Calculated properties

Calculations on the ruthenium interstitial in sapphire (aluminum(III) oxide) (charge -1, spin 1/2, about C1 symmetry) with r²SCAN on HSE06 geometries (remark: this charge is never the stable one) yield a net spin on all the Al atoms of 0.04 electrons, a net spin on all the O atoms of 0.23 electrons and a net spin on all the Ru atoms of 0.72 electrons.